Calculated properties

Formula	Symmetry	Theory	Result
Rb2AgRhBr6	P-3m1	r2SCAN+rVV10	electron band mass 1.00 m_e
LaRhGeF	P4/nmm	r2SCAN	La 5d partial density of states at the Fermi level per eV per La atom 0.88; La 4f partial density of states at the Fermi level per eV per La atom 0.22; Rh 4d partial density of states at the Fermi level per eV per Rh atom 0.45; Ge 4s partial density of states at the Fermi level per eV per Ge atom 0.007; Ge 4p partial density of states at the Fermi level per eV per Ge atom 0.37; F 2p partial density of states at the Fermi level per eV per F atom 0.046
Sr2Ni3CuSb4	P-4m2	r2SCAN	D(EF) with spin-orbit interaction 0.46 per eV per atom
Sr2PtIn6	P-3m1	r2SCAN	bandgap calculated with spin–orbit coupling (SOC) 0.00 eV
Sc6SiSe3S2	C2/m	r2SCAN	elastic stiffness C11 162 GPa; elastic stiffness C12 46.4 GPa; elastic stiffness C13 59.0 GPa; elastic stiffness C22 162 GPa; elastic stiffness C23 59.2 GPa; elastic stiffness C33 152 GPa
Na5P3O10	C2/c	r2SCAN shifted to the HSE06 gap	photon energy at which the direct absorption coefficient reaches 1 μm⁻¹ 7.62 eV; computed blueshift of the absorption onset from the bandgap 1.04 eV; photon energy at which the direct absorption coefficient reaches 10 μm⁻¹ 8.46 eV; direct absorption coefficient at 589 nm 0.00 per μm; ideal solar conversion efficiency of a 0.5 micron thick PV cell without phonon-assisted absorption 0.0 %
K4LaNp3Te8	R-3m	r2SCAN+rVV10	Np-projected spin moment magnitude from a calculation with spin-orbit coupling 3.73 Bohr magnetons; net spin magnetisation including spin-orbit coupling 11.65 μB per formula unit
BaAg2Al2	I4/mmm	r2SCAN	g(EF) 0.53 per eV per atom
Ba4P2S	Fd-3m	r2SCAN+rVV10	energy offset between the first and second valence bands 0.00 eV
V2MoMn3	P4/mmm	r2SCAN	interband ε2 averaged over 800–2500 nm 33
LaMgAl	Imma	r2SCAN	imaginary part of the interband dielectric function at 0.5 eV 52; imaginary part of the interband dielectric function at 0.75 eV 53; imaginary part of the interband dielectric function at 1 eV 43; imaginary part of the interband dielectric function at 1.25 eV 38; imaginary part of the interband dielectric function at 1.5 eV 32; imaginary part of the interband dielectric function at 2 eV 27
Cr3SnN	P-4m2	r2SCAN	Cr–N nearest-neighbor distance 2.02 Å; Cr–Sn nearest-neighbor distance 2.78 Å